formula & space group & functional & volume [Å³/atom] \\
\hline
PbSnMoO$_6$ & P312 & PBEsol & 14.3 \\